[Fe(C6H5O)(H2O)5]2+ cation in aqueous media, octahedral, sextet, ligand bound by 1 phenolic O; ligand, in any protonation state: phenolate
functional: B3LYP-D4/C-PCM with 12 explicit outer waters
remark: a ligand is largely a radical, so the oxidation state is only formal
mean bond length from Fe to the ligand's phenolic O: 1.865 Å
mean bond length from Fe to water: 2.119 Å
number of hydrogen bonds donated to the outer waters: 10
number of hydrogen bonds accepted from the outer waters: 3